Simulation summary

With r2SCAN+rVV10, we obtain for a Si dangling bond (backed by three Si, a centre of the Pb family) near the interface of SiO$_2$ layer on Si(001) (model no. 2) (1.2 Å into the Si from interface 2, total charge 0, reaction: Si• + H2 → Si-H + H) (remark: one path at one site in one model; the same calculation in HSE06 missed its lab check) a reaction energy from separated reactants to separated products of 1.23 eV.